Simulation summary

optB86b-vdW gives a (110) film of MgYPt2 (about 7 Å thick, with Al for the outermost Mg) a density of states within about 0.2 eV of the Fermi level of 0.349 states/eV per atom. rVV10 gives Nb4MoSSe9 [R3m, rhombohedral] a density of states within about 0.4 eV of the Fermi level of 0.585 states/eV per atom, a spin polarisation near the Fermi level of -3.98 % and a largest spin moment on one atom of 0.333 μB. GFN1-xTB (tight binding) gives B replacing Ge (B_Ge) (site 4 of 5) in ordered Sn0.1Ge0.9 [Cm, monoclinic] (1/27 substitution) a density of states within about 0.4 eV of the Fermi level of 0.163 states/eV per atom. r²SCAN gives a (100) slab of ordered Rb0.8K0.2F [I4/m, tetragonal] (d_slab = 8.8 Å) an ionization energy of 5.84 eV. r²SCAN predicts that a (110) slab of Cs3BP2 [C2/c, monoclinic] (d_slab = 19.8 Å) has an ionization energy of 2.48 eV. HISS gives a neutral missing Mn atom (v_Mn) in MnPt4Pd3 [I4/mmm, tetragonal] (supercell size: 32 atoms) a density of states within about 0.4 eV of the Fermi level of 0.470 states/eV per atom, a spin polarisation near the Fermi level of -41.43 %, a net spin moment of the cell of 25.34 μB and a largest spin moment on one atom of 4.446 μB. r2SCAN+SOC gives Rb2TeAt6 [I4/m, tetragonal] (remark: doubtful) a hole mass (harmonic mean over directions) of 0.733 m_e. r²SCAN predicts that Ga replacing Pt (Ga_Pt) in Zr2PtS6 [P-3m1, trigonal] (1/4 substitution) (remark: doubtful) has a calculated widest gap near the Fermi level of 0.489 eV. PBEsol+D3(BJ) predicts that Au2GeBi2 [P-1, triclinic] (remark: doubtful: it includes the strain energy of another functional's geometry) has a formation energy of -0.01 eV/atom. PET-MAD-S 1.6 (machine-learned potential) gives a neutral missing N atom (v_N) (site 3 of 3) in ordered W0.875Mo0.125N [P2, monoclinic] (vs. pure elements, 32 atoms/cell) a formation energy of 0.76 eV. r²SCAN predicts that Ta4GaTe2Se2S4 [Imm2, orthorhombic] has a mean distance from Se to its nearest neighbour of 2.410 Å. rev-vdW-DF2 gives a (010) slab of CsAu2P [Cmcm, orthorhombic] (d_slab = 21.6 Å) (remark: doubtful: it includes the strain energy of another functional's geometry) a surface energy of 0.24 J/m2. GGA-PBEsol predicts that a (10-10) slab of ScAgGa [P-62m, hexagonal] (d_slab = 19.2 Å) has a surface energy of 1.53 J/m2. rVV10 gives TaWS3Se [Cm, monoclinic] a density of states within about 0.4 eV of the Fermi level of 0.509 states/eV per atom, a shear modulus (Hill average) of 32.27 GPa, a Young's modulus (Hill average) of 80.88 GPa and a Poisson's ratio (Hill average) of 0.253. GGA-PBEsol gives the (11-20) surface of WMo3Ru4 [P-6m2] (6.9 Å film) a surface energy of 3.08 J/m2. r2SCAN+D4 gives H2Cd2SO6 [C2/c, monoclinic] a calculated widest gap near the Fermi level of 3.404 eV and a calculated gap between filled and empty levels of 3.404 eV. MS-PBEl gives a film, in (010) orientation, of Pt5In (t_film ≈ 8 Å, surface ∥ parent {110}_cubic, outermost Pt → Rh) a calculated band gap of 0.00 eV. r²SCAN predicts that Pt5Au4 [I4/mmm, tetragonal] has a density of states within about 0.4 eV of the Fermi level of 0.920 states/eV per atom. vdW-DF predicts that a (100) slab of ScMnPt2 [I4/mmm, tetragonal] (d_slab = 8.2 Å) (remark: doubtful: it includes the strain energy of another functional's geometry) has a surface energy of 1.53 J/m2. HSE gives gamma-Ag9In4 a density of states within about 0.4 eV of the Fermi level of 0.190 states/eV per atom. GGA-PBEsol predicts that a neutral missing S atom (v_S) in CdHgSSe [Pmn21, orthorhombic] (vs. pure elements, 32 atoms/cell) has a formation energy of 1.74 eV. WC gives TaMo6 [R-3, rhombohedral] (remark: doubtful: it includes the strain energy of another functional's geometry) a formation energy of -0.06 eV/atom. r²SCAN predicts that Cd2Hg4Se3Te3 [Cm, monoclinic] has a lattice constant a of 7.780 Å, a lattice constant b of 13.54 Å and a lattice constant c of 7.788 Å. HSE predicts that a neutral missing Pt atom (v_Pt) in Nb2PtSi2 [C2/m, monoclinic] (vs. pure elements, 30 atoms/cell) (remark: doubtful: it includes the strain energy of another functional's geometry) has a formation energy of 2.08 eV.